We ran SevenNet-0 (machine-learned potential) on N5Nb2TiZr2 (space group I4mm) and found that its formation energy is -1.4 eV/atom. We ran PET-OMat-S (machine-learned potential) on an iron-for-rhodium substitution in NiRh2Sc (space group P4/mmm) (substituted fraction x = 1/16) and found that its energy of substitution is 0.8 eV. When a palladium-for-platinum substitution (site 1 of 2) in Cu3Pt4 (space group R3) (substituted fraction x = 1/16) is calculated with DFT-PBEsol, the energy of substitution is 0.0 eV. When AuBa2Cu (space group Amm2) is calculated with DFT-PBEsol, the average volume per atom is 31 Å³/atom. We ran DFT (r2SCAN) on rocksalt GaP and found that its length of lattice vector a is 5.116 angstrom, its mass density is 4.994 g/cc, its average nearest-neighbor distance is 2.558 angstrom and its shortest interatomic distance is 2.558 angstrom. Measurements on GaP (cubic -43m, F-43m) find a density of 4130 kg/m³, or 4.13 g/cm³. We ran hybrid DFT (HSE06) on a (110)-oriented FeGa4IrY2 surface (space group Amm2) (d_slab = 8.9 Å) (remark: not the ground state; doubtful: it includes the strain energy of another functional's geometry) and found that its surface energy σ is 1.6 J/m2. When a (010)-oriented BiRhSr surface (space group P2_1/m) (d_slab = 6.8 Å) is calculated with DFT-PBEsol, the electronic density of states near the Fermi level (within about 0.2 eV) is 0.917 states/eV per atom. When In2Al3Ga3P6Sb2 (space group Cm) is calculated with PET-OMAD-S (machine-learned potential), the formation energy is -0.3 eV/atom. When Br4CaK2 (space group C2/m) is calculated with DFT (LDA), the speed of sound (shear waves, polycrystal) is 1.718 km s⁻¹ and the Debye temperature from elastic constants is 183.2 K. We ran DFT (r2SCAN) on Ga4Mn7NiV4 (space group P-43m) (remark: doubtful) and found that its mass density is 7.110 g/cc, its average nearest-neighbor distance is 2.576 angstrom, its length of lattice vector a is 6.002 angstrom, its mean nearest-neighbour (NN) distance of manganese for a coordination number of 8 is 2.602 angstrom and its mean nearest-neighbour (NN) distance of nickel for a coordination number of 8 is 2.578 angstrom. We ran DD-RSH-CAM on a neutral sulfur-site vacancy (site 4 of 5) in Pt4S10Sn (space group C2/m) (30-site supercell) and found that its theoretical width of the largest electronic gap close to EF is 0.907 eV and its theoretical occupied-unoccupied gap is 0.907 eV. When a zirconium-for-niobium substitution (site 2 of 2) in MoNb2O8 (space group P1) (substituted fraction x = 1/6) is calculated with DFT-PBEsol (remark: doubtful), the total spin moment per cell is 0.161 μB and the largest on-site spin moment is 0.024 μB. When a neutral Si-on-Ge antisite (site 3 of 6) in SnGe3Si (space group Imm2) (30-atom cell, from the pure elements) is calculated with DFT-PBEsol, the formation energy is 0.1 eV. We ran rVV10 on a neutral rhodium-site vacancy in MoRh2Zr3 (space group P4/mmm) (24-site supercell) and found that its electronic density of states near the Fermi level (within about 0.4 eV) is 0.814 states/eV per atom. We ran MACE-MPA-0 (machine-learned potential) on a (110)-oriented Ca2In2NSr2 surface (space group I4_1/amd) (d_slab = 9.1 Å) and found that its surface energy σ is 0.7 J/m2. When MgSc2YZn4 (space group R-3m) is calculated with hybrid DFT (HSE06), the electronic density of states near the Fermi level (within about 0.4 eV) is 0.515 states/eV per atom, the Hill shear modulus is 34.89 GPa, the Young's modulus E in the Hill approximation is 89.02 GPa, the single-crystal elastic constant C11 is 122.8 GPa, the single-crystal elastic constant C12 is 33.45 GPa and the single-crystal elastic constant C13 is 43.52 GPa. We ran DFT-PBEsol on the (100) surface of La5NiTe2 (space group Pbam) (4.0 Å film) and found that its E_vac − EF is 2.8 eV. When Co8Nb3Ta5 (space group Cm) is calculated with r2SCAN+rVV10 (remark: doubtful: it includes the strain energy of another functional's geometry), the ΔH_mix relative to TaCo (Cmcm) and NbCo (Cmcm) is 0.694 meV/atom. When AsB4P3 (space group P-43m) is calculated with DFT-PBEsol, the formation energy is -0.3 eV/atom. When a (100)-oriented CrRu2 surface (space group C2/m) (d_slab = 4.6 Å) is calculated with v2-sregTM, the theoretical energy band gap is 0.0 eV. We ran DFT-PBEsol on neutral iridium on the aluminum site in Al4CaIrSi2 (space group P4/mmm) (32-site supercell) and found that its electronic density of states near the Fermi level (within about 0.4 eV) is 0.274 states/eV per atom. When neutral copper at an interstitial site in As4Ba3P2Sr3 (space group P-62m) (36-atom supercell, referenced to the pure elements) is calculated with SCAN+rVV10 (remark: doubtful: it includes the strain energy of another functional's geometry), the formation energy is 1.8 eV. When neutral iodine on the magnesium site in I4Li2Mg (space group Cmmm) (42-site supercell) is calculated with HSE12s, the theoretical width of the largest electronic gap close to EF is 2.576 eV, the theoretical occupied-unoccupied gap is 1.247 eV, the total spin moment per cell is 3 μB and the largest on-site spin moment is 1.109 μB. When a neutral phosphorus-site vacancy (site 3 of 7) in Al4Ga2InP7 (space group Imm2) (28-site supercell) is calculated with hybrid DFT (HSE06), the theoretical width of the largest electronic gap close to EF is 1.117 eV and the theoretical occupied-unoccupied gap is 0.000 eV. We ran r2SCAN+D3(BJ) on a sheet of HfSe2 (space group R-3m) (2 layers) and found that its ionisation energy is 5.9 eV. We ran DFT (r2SCAN) on Ga3InO8Sr2 (space group R-3m) and found that its formation energy is -2.2 eV/atom. We ran DFT (r2SCAN) on a neutral Br vacancy in La5Sn3Br (space group P63/mcm) (36-atom cell) and found that its electronic density of states near the Fermi level (within about 0.4 eV) is 0.818 states/eV per atom. When neutral sulfur on the germanium site in Ge3PS4Y8 (space group R-3m) (32-site supercell) is calculated with DFT (r2SCAN), the mean radial displacement of the defect's first coordination shell (positive outward) is 0.013 angstrom and the largest displacement of a host atom is 0.040 angstrom. We ran SCAN on a lead-for-bismuth substitution in Bi2Pd (space group Pa-3) (substituted fraction x = 1/16) and found that its electronic density of states near the Fermi level (within about 0.4 eV) is 0.464 states/eV per atom. When a neutral Co-on-Ir antisite (site 1 of 3) in Mo2Ir3Co3 (space group Pm) (32-atom cell, from the pure elements) is calculated with optPBE-vdW (remark: doubtful: it includes the strain energy of another functional's geometry), the formation energy is 0.4 eV. When Ir2Ni5Ga (space group Fmmm) is calculated with DFT-PBEsol, the length of lattice vector a is 5.148 angstrom, the unit-cell edge length b is 7.130 angstrom, the lattice constant c is 10.23 angstrom, the mass density is 13.22 g/cc, the average nearest-neighbor distance is 2.512 angstrom and the shortest interatomic distance is 2.496 angstrom. When a (10-10)-oriented Mn4NbW surface (space group P-3m1) (d_slab = 12.2 Å) is calculated with PET-OMat-S (machine-learned potential), the surface energy σ is 2.9 J/m2.